We ran transition-state theory on r2SCAN+rVV10 on the reaction Mo(CO)6 → MoC6O6(NH2)* (in which the surface's Si-N bond parts, with what it took from the surface in brackets) at a full inhibitor layer of HCOOH (bound by HCOOH + NH2* → CHO2* + NH3; 4.3 per nm²) on amorphous Si3N4 with 4.3×10¹⁴ cm⁻² NH2 and 4.3×10¹⁴ cm⁻² NH (cell footprint 1.16 nm², gas pressure set to 10 Pa) (remark: not checked against measurements; its edge-sharing tetrahedra may be unusually reactive; one patch of a glass that a learned potential made; the slab has a lower form; with estimated vibrations) and found that its log10 of the net rate per site in s⁻¹, ignoring competing reactions (150 °C) is -13.1, its log10 of the net rate per site in s⁻¹, ignoring competing reactions (250 °C) is -11.0 and its log10 of the net rate per site in s⁻¹, ignoring competing reactions (350 °C) is -9.5.
When an O atom (neighbours Ga at 1.87 Å (which has 5 O), Ga at 1.90 Å (4 O), Zn at 1.98 Å (4 O); 3.96 Å from the defect) at an O vacancy (charge +2; the missing O was bonded to 1 In, 1 Ga and 1 Zn; nearest metals In at 2.2 Å, Ga at 2.5 Å, Zn at 2.7 Å, Zn at 3.0 Å and Ga at 3.8 Å) in non-crystalline In–Ga–Zn oxide with [In]:[Ga]:[Zn] = 1:3:2 is calculated with r²SCAN (remark: such values missed their lab check; a learned potential made the glass; includes a lasting rearrangement of the glass), the quadrupole coupling C_Q of ¹⁷O is 4.93 MHz and the field-gradient asymmetry η is 0.26.
When a Xe atom (bonded to Ni of the surface) of reacted XeF2 (split into Xe (on Ni) and 2 × F (on Si)) on pristine (010) facet of Pnma NiSi (smallest lattice constant b) (coverage = 0.89/nm2) is calculated with PBEsol ΔSCF on r2SCAN+rVV10 geometries (remark: not checked against measurements; the thin slab distorts; the surface is metastable, as it has a lower form; other products may be lower), the core-level Xe 3d5/2 binding-energy shift (relative to Xe bonded to 2 F in gaseous XeF2, after adding the adsorbate-free surface's work function) is -4.63 eV.
When N on the O site (N_O) in monoclinic HfO2 (charge 0, spin 1/2, on the O site with 3 Hf at a mean 2.08 Å, about C1 symmetry, nucleus: O with 3 Hf at 2.05 to 2.13 Å, 2.79 Å from the atom with the most spin) is calculated with HSE (remark: this charge is never the stable one), the net p spin on the atom (in its PAW sphere) is 0.021 electrons.
We ran GGA-PBEsol on the close-packed A-step edge (square microfacet) on the (111) face of NiSi2 (CaF2 type, unreconstructed, intact Si-Ni-Si terrace layer, step height 1 layer, vicinal plane (113), terrace width 5.5 Å, 3rd lowest-energy edge (PBEsol, midpoint μ), min. CN = 4 at Ni, ΔN_Si = −1 per period vs. bulk + terraces, for Si with CN = 6 (r_cut = 2.80 Å)) and found that its outward displacement from the bulk site (normal to the vicinal surface) is -0.08 Å and its mean change in its bond lengths from the bulk is -1.3 %.
When Mo diffusion by exchange with a vacancy in Ta2N [#162] (Ta-site substitutional–vacancy pair, vacancy also on the Ta site) is calculated with r²SCAN (remark: not checked against measurements), the solute-vacancy binding energy (positive if they attract) is 0.26 eV.
When the aqueous cleavage of the P-O bond of PO(OH)2-OSi(OH)3 (a cluster model of phosphosilicate glass) by F⁻ (microsolvated by 3 extra waters, 1 mol/L etchant, associative route) is calculated with r2SCAN-D4/SMD//B3LYP-D4 (remark: this method missed its lab check), the Gibbs energy barrier at 25 °C (largest rise from the reactants or any minimum reached first) is 110.0 kJ/mol and the log10 of the Eyring rate per bond in s⁻¹ (25 °C, 1 mol/L of etchant) is -6.5.
We ran LAK on r2SCAN geometries on an O atom (bonded to 3 In; to 3 In and 1 Zn without the defect; 1.82 Å from the defect) at an O vacancy (charge +2; the missing O was bonded to 2 In and 1 Zn; nearest metals In at 2.0 Å, In at 2.1 Å, Zn at 2.3 Å, Ga at 3.1 Å and Zn at 3.2 Å) in low-density a-InGaZnO4 (ρ = 5.24 g/cm³) (remark: such values missed their lab check; a learned potential made the glass; includes a lasting rearrangement of the glass) and found that its quadrupole coupling C_Q of ¹⁷O is 4.61 MHz.
When adsorbed IrO3 on Ir(111) is calculated with detailed balance with unit sticking on RPBE//rev-vdW-DF2 (remark: the same calculation in rev-vdW-DF2 missed its lab check on binding energies), the log10 of the desorption rate constant in s⁻¹ (200 °C) is -1.8, the log10 of the desorption rate constant in s⁻¹ (300 °C) is 1.6 and the log10 of the desorption rate constant in s⁻¹ (400 °C) is 3.9.
When the reaction TiCpCl2* + AlH3Cl* → TiHCpCl2* + AlH2Cl* on Al-terminated Al3Ti(110) is calculated with RPBE//rev-vdW-DF2 (remark: this method puts whole depositions too far uphill), the reaction energy (each species adsorbed separately) is -0.20 eV.
We ran r2SCAN+rVV10 on the reaction TaCl5 → TaCl4* + Cl* at a full inhibitor layer of butanethiol (bound by BuSH → C4H9S* + ½ H2; 5.9 per nm²) on Mo (110), bare (simulation cell cross-section 1.54 nm²) (remark: not checked against measurements; its electronic state is in doubt; the inhibitors move aside, over an unknown barrier; the top may be a constrained point on the way into the layer) and found that its transition-state energy (relative to the separated reactants) is 2.32 eV.
We ran r2SCAN+rVV10 on α-cristobalite SiO2(101) featuring 4.9 non-geminal silanols per nm², after F-for-OH exchange of 1.2 per nm² (1.63 nm^2 surface supercell) (remark: from a provisional projection) and found that its mean ICOHP of the intact back bonds to O before the modification (surface Si bonded to 1 F of the added atoms) is -8.98 eV and its mean ICOHP of the intact back bonds to O after the modification (surface Si bonded to 1 F of the added atoms) is -9.13 eV.